We ran PBE on Fe₂₁Pb₂Ge₆ (space group Fm3̄m) and found that its E_f is 0.22 eV/atom.
When Mg2CdZnO4 (space group P4mm) is calculated with PBEsol, the E_f is -1.92 eV/atom.
When ZrTiN2 (space group P-6m2) (started as P-6m2) is calculated with PBE, the E_f is -1.60 eV/atom.
We ran revPBE on clausthalite (lead selenide) (relaxed from Pnma) (remark: doubtful: it includes the strain energy of another functional's geometry) and found that its E_f is -0.52 eV/atom. In experiments on it, the formation enthalpy is -100.3 kJ/mol (single crystal, from cell data at 490-600 K, recalculated to 298.15 K, electrochemical cell).
We ran PBEsol on SiC (space group C2/c) (remark: doubtful: the cells may differ in a second way, such as a distortion that only some of them made, so their differences needn't come from the stated change) and found that its E_f is 0.51 eV/atom. As measured, SiC (phase not stated) has a formation enthalpy of -15 kcal/mol (298 K).
When Mg3Si2GeSb6 (space group P31m) is calculated with LAK (remark: doubtful: it includes the strain energy of another functional's geometry), the E_f is 0.05 eV/atom.
We ran LDA on SnGe (space group P63mc) (remark: doubtful: it includes the strain energy of another functional's geometry) and found that its E_f is 0.05 eV/atom.
We ran PBEsol on HfZr₂NbSe₈ (space group Pmm2) and found that its E_f is -0.90 eV/atom.
We ran PET-OMAD-S+D3(BJ) (machine-learned potential) on ScBi₂SbTe₆ (space group R3m) and found that its E_f is -0.42 eV/atom.
We ran LDA on HfSiC₂ (space group Pm) and found that its E_f is -0.17 eV/atom.
We ran revPBE on ordered In₀.₂₅Ga₀.₅Al₀.₂₅As (space group Cm) (remark: doubtful: it includes the strain energy of another functional's geometry) and found that its E_f is -0.33 eV/atom.
When GaIn₂BN₄ (space group Pmm2) is calculated with LDA (remark: doubtful: it includes the strain energy of another functional's geometry), the E_f is 0.08 eV/atom.
We ran PBE on ordered Cd₀.₂₅Zn₀.₇₅S (space group P4̄3m) and found that its E_f is -0.75 eV/atom.
We ran LDA on ReMoTe4 (space group P-6m2) and found that its E_f is -0.06 eV/atom.
When iron antimonate (FeSbO₄) (space group I4₁md) is calculated with PBE+U, the E_f is -1.84 eV/atom.
When PbSnCl₄ (space group P4/nmm) is calculated with rev-vdW-DF2 (remark: doubtful: it includes the strain energy of another functional's geometry), the E_f is -1.15 eV/atom.
We ran PBE on ordered Ga₀.₂₅In₀.₇₅N (space group P4̄3m) and found that its E_f is 0.02 eV/atom.
We ran PBE+D3(BJ) on CdSnO₂ (space group P4mm) and found that its E_f is -1.02 eV/atom.
When HfTi3C3N (space group R3m) is calculated with LAK (remark: doubtful: it includes the strain energy of another functional's geometry), the E_f is -1.19 eV/atom.
When LuY2Ni2 (space group Pnnm) is calculated with PBE, the E_f is -0.38 eV/atom.
When Cr2VWMn4 (space group R-3m) is calculated with PET-OMat-S (machine-learned potential), the E_f is -0.01 eV/atom.
When ordered Sn₀.₂₅Ge₀.₇₅Se₀.₅Te₀.₅ (space group Pm) is calculated with PET-OMat-S (machine-learned potential) (remark: doubtful: it includes the strain energy of another functional's geometry), the E_f is -0.18 eV/atom.
We ran PBEsol on hafnium germanate (HfGeO₄) (space group I4̄m2) and found that its E_f is -2.59 eV/atom.
We ran LDA on GeGa₂Te₄ (space group I4̄m2) and found that its E_f is -0.06 eV/atom.